{"compound": "B5N4As", "space_group": "Imm2", "system": "Zn substituting for B (next to 3 N), 1 in 25", "method": "DFT-PBEsol", "density of states N(E) averaged over approximately E_F ± 0.4 eV [states/eV per atom]": 0.037}
{"compound": "hexagonal Ru3Rh", "space_group": "P-6m2, hexagonal", "system": "substitutional Co impurity at the Rh site (Co_{Rh}) (site 2 of 2), 16.7% Co", "method": "r2SCAN+rVV10", "remark": "doubtful", "cell spin magnetic moment [μ_B]": 1.753}
{"compound": "hexagonal Hf4GePN2", "space_group": "P-6m2, hexagonal", "method": "r2SCAN+SOC", "remark": "doubtful: it includes the strain energy of another functional's geometry", "formation energy [eV per atom]": -1.36}
{"compound": "monoclinic BaMoW2Se3", "space_group": "P2_1/m, monoclinic", "method": "optPBE-vdW", "average volume per atom [A^3/atom]": 23.1}
{"compound": "Ti2WCuAl8", "space_group": "Amm2", "system": "Fe substituting for Al (next to 8 Al, 1 Cu, 2 Ti and 1 W), 1 in 24", "method": "r2SCAN+rVV10", "remark": "doubtful: it includes the strain energy of another functional's geometry", "ΔE_sub [eV]": 0.09}
{"compound": "monoclinic Sr2Ag2Ge", "space_group": "C2/c, monoclinic", "method": "HSE12s", "calculated band-gap energy [eV]": 0.00}
{"compound": "hexagonal YHBrI", "space_group": "P6_3mc, hexagonal", "system": "two-dimensional (2D) nanosheet, 4 layers", "method": "PET-OMat-S+D3(BJ) (machine-learned potential)", "cleaving energy [J m-2]": 0.28}
{"compound": "triclinic InGa6P7", "space_group": "P1, triclinic", "method": "DFT-r2SCAN", "calculated largest gap near E_F [eV]": 1.890, "calculated HOMO-LUMO gap [eV]": 1.890}
{"compound": "rhombohedral MoBiF6", "space_group": "R-3, rhombohedral", "method": "PET-OMat-S (machine-learned potential)", "remark": "doubtful: it relaxed to a cell whose proportions differ from the given one's by over 8%", "Hill shear modulus [GPa]": 12.97, "modulus of elasticity (Hill average) [GPa]": 22.86, "C11 [GPa]": 22.83, "C12 [GPa]": -13.85, "C13 [GPa]": 5.66, "C33 [GPa]": 30.33}
{"compound": "rhombohedral TaVMoC2", "space_group": "R3m, rhombohedral", "method": "DFT-r2SCAN", "density of states N(E) averaged over approximately E_F ± 0.2 eV [states/eV per atom]": 0.615}
{"compound": "tetragonal PdTl2Br2Cl4(101) surface", "space_group": "I4/mmm, tetragonal", "system": "11.3 Å film", "method": "r2SCAN+rVV10", "remark": "doubtful: it includes the strain energy of another functional's geometry", "γ_surf [J m-2]": 0.17}
{"compound": "Ir2Co2NiAl5", "system": "(110) film, about 8 Å thick ({101} on the underlying tetragonal axes), with Pt for the outermost Al", "method": "DFT-PBEsol", "density of states N(E) averaged over approximately E_F ± 0.2 eV [states/eV per atom]": 0.653, "spin polarization around the Fermi energy [%]": -20.04, "maximum atom-resolved spin moment [μ_B]": 1.230}
{"compound": "tetragonal CoNi5(101) surface", "space_group": "P4/mmm, tetragonal", "system": "11.9 Å film", "method": "DFT-HSE06", "remark": "doubtful: the cells may be in different spin or electronic states, so their differences needn't come from the stated change", "total magnetic moment per atom [Bohr magnetons per atom]": 1.06}
{"compound": "monoclinic Na2Cu2ZrS4", "space_group": "C2/m, monoclinic", "method": "DFT-r2SCAN", "average volume per atom [A^3/atom]": 18.4}
{"compound": "trigonal TlCoBiCl6(11-20) surface", "space_group": "P312, trigonal", "system": "10.0 Å film", "method": "DFT-HSE06", "⟨d_NN⟩ [Å]": 2.490, "film thickness t from the outermost nuclear positions [Å]": 10.07, "shortest nearest-neighbor distance [Å]": 2.228}
{"compound": "tetragonal LaIrAuGa2", "space_group": "P4/nmm, tetragonal", "method": "DFT-PBEsol", "min. optical phonon freq. at Γ (imag. as negative) [1/cm]": 40.31}
{"compound": "rhombohedral ZnRhF6", "space_group": "R-3, rhombohedral", "method": "r2SCAN+rVV10", "maximum atom-resolved spin moment [μ_B]": 0.640}
{"compound": "orthorhombic TiWB2", "space_group": "Pmc2_1, orthorhombic", "method": "DFT-PBEsol", "average volume per atom [A^3/atom]": 10.1}
{"compound": "AgHg3BiO6", "space_group": "R-3c", "method": "GW (G0W0 from r2SCAN)", "calculated band-gap energy [eV]": 1.41}
{"compound": "PtCoO2", "space_group": "R-3m", "system": "Ca substituting for Pt, 25% Ca", "method": "rev-vdW-DF2", "density of states N(E) averaged over approximately E_F ± 0.4 eV [states/eV per atom]": 0.210}
{"compound": "trigonal K2CuCoH6(11-20) surface", "space_group": "P-3m1, trigonal", "system": "11.1 Å film", "method": "DFT-PBEsol", "calculated minimum direct band gap [eV]": 0.932}
{"compound": "Mg2ZnSnSe4", "space_group": "I-42m", "method": "DFT-PBEsol", "average volume per atom [A^3/atom]": 27.5}
{"compound": "Fe2Zr3Si4", "space_group": "C2/m", "system": "Ti substituting for Zr (13-fold site), 1 in 9", "method": "r2SCAN+rVV10", "ΔE_sub [eV]": 0.38}
{"compound": "tetragonal MgHfZrPd", "space_group": "P4mm, tetragonal", "method": "r2SCAN+SOC", "density of states N(E) averaged over approximately E_F ± 0.2 eV [states/eV per atom]": 0.518, "mean carrier speed at the Fermi energy [10⁵ m/s]": 4.780}